Simulation summary

crystal & symmetry & case & functional & remark & result \\
\hline
lead zirconate & Amm2, No. 38 & +1.5% strain along the [001] axis, no transverse cell relaxation & PBEsol & - & hole mass (harmonic mean over directions) 0.592 m_e; energy relative to the unstrained cell 1.766 meV/atom; uniaxial stress, positive in tension 2.548 GPa \\
CaFePdSi$_2$ & I$\bar{4}$m2, No. 119 & - & PET-OMat-S (machine-learned potential) & without LO-TO splitting & highest zone-center phonon 373 cm⁻¹ \\
Ba$_2$TiSnO$_6$ & P4/mmm, No. 123 & - & r2SCAN & - & lattice constant a 4.074 Å; lattice constant c 8.114 Å; density 6.624 g/cm³; mean distance to the nearest neighbour 2.172 Å; shortest distance from Sn to its first shell of neighbours 2.037 Å; longest distance from Sn to its first shell of neighbours 2.101 Å \\
MnIrCoPb & F$\bar{4}$3m, No. 216 & - & HSE06 & - & calculated band gap 0.00 eV \\
NaBaAgGeS$_4$ & I$\bar{4}$, No. 82 & at the lattice parameters of NaBaAgSnS$_4$ & PBEsol & - & electron effective mass 0.27 electron masses \\
Ti$_3$Co$_2$Ni & C2/c, No. 15 & under uniaxial strain of -2.25% in the [001] direction & r2SCAN & - & longest distance from Ni to its first shell of neighbours 2.959 Å; mean transverse strain 0.779 % \\
SrMnSb$_2$ & P4/nmm, No. 129 & under biaxial strain of -0.75% in the (001) plane & SCAN+rVV10 & - & magnetic moment 0.00 μB per atom \\
TaNb$_5$C$_3$Te$_6$ & Cm, No. 8 & - & PET-OMat-S (machine-learned potential) & doubtful: it includes the strain energy of another functional's geometry & formation energy -0.52 eV per atom \\
Au$_4$CuAg$_4$ & I$\bar{4}$2m, No. 121 & - & MACE-MPA-0 (machine-learned potential) & - & volume 18.7 Å³ per atom \\
Sc2Se2Te & Immm & -1% biaxial strain in the (001) plane & LDA & - & volume 24.7 Å³ per atom \\
Bi$_2$InS$_4$I & C2/m, No. 12 & - & BLYP & doubtful: it includes the strain energy of another functional's geometry & formation energy -0.36 eV per atom \\
Nb$_6$Re$_7$ & R$\bar{3}$m, No. 166 & - & AM05 & - & density of states within about 0.4 eV of the Fermi level 0.960 states/eV per atom \\
Ni$_3$Au$_2$CuSn$_2$ & Pm, No. 6 & +2.4% strain along the [100] axis, no transverse cell relaxation & r2SCAN & - & mean distance to the nearest neighbour 2.637 Å; shortest distance from Cu to its first shell of neighbours 2.622 Å; longest distance from Cu to its first shell of neighbours 3.012 Å \\
BaZrHf$_2$O$_7$ & C2, No. 5 & at the lattice parameters of BaZrTi$_2$O$_7$ & HSE06 & - & mean distance to the nearest neighbour 1.981 Å; mean distance from the Hf site to its 4 nearest neighbours 1.927 Å \\
Nb2AlSn3 & Fdd2 & - & PET-MAD-S 1.6 (machine-learned potential) & - & bulk modulus 86 GPa \\
Pr$_3$Sn & Pm$\bar{3}$m, No. 221 & - & SevenNet-0 (machine-learned potential) & - & formation energy -0.46 eV per atom \\
Y$_3$MnAl$_3$SiGe & P$\bar{6}$, No. 174 & ferromagnetic & r2SCAN & doubtful: it includes the strain energy of another functional's geometry & formation energy -0.69 eV per atom \\
PdSBr & C2/m, No. 12 & under biaxial strain of +3% in the (001) plane & HSE12 & - & calculated smallest direct gap 2.087 eV \\
C22H18N4O6S2 & P21/c & +1.5% uniaxial strain along [100], other dimensions held & CAM-B3LYP & doubtful: the k-mesh, or the interpolation on it, may be too coarse & calculated smallest direct gap 4.509 eV \\
V$_2$Mn$_3$Al & P4/mmm, No. 123 & - & PBEsol & - & magnetic moment 0.28 μB per atom \\
Au7Cu & Fmmm & - & PET-OMat-S (machine-learned potential) & - & volume 17.3 Å³ per atom \\
LaZr2Al & Cmcm & - & MACE-MPA-0 (machine-learned potential) & doubtful: the cell is unstable against strain in DFT & shear modulus (Hill average) 21.70 GPa; Young's modulus (Hill average) 58.21 GPa; Poisson's ratio (Hill average) 0.341; longitudinal speed of sound in a polycrystal 4.006 km/s; transverse speed of sound in a polycrystal 1.967 km/s; elastic Debye temperature 222.6 K \\
SnSTe & P2/m, No. 10 & - & rVV10 & - & density of states within about 0.2 eV of the Fermi level 0.288 states/eV per atom; shear modulus (Hill average) 11.45 GPa; Young's modulus (Hill average) 30.66 GPa; Poisson's ratio (Hill average) 0.339 \\
Ti$_2$P$_2$O$_9$ & P2$_1$/c, No. 14 & under uniaxial strain of -0.8% in the [010] direction & LDA & doubtful & electron effective mass 4.46 electron masses \\